## tetragonal In₄AgNi in P4/mmm, under 6 GPa pressure
GGA-PBEsol results
volume: 20 Å³/atom

## monoclinic ZrLaBa₂O₆ in C2/m, under 4 GPa pressure
GGA-PBEsol results
volume: 16 Å³/atom